PBE gives Li2 Nb1 O6 Ta1 (#146) a formation energy referenced to the R3c phases of LiNbO3 and LiTaO3 of 2.256 meV per atom.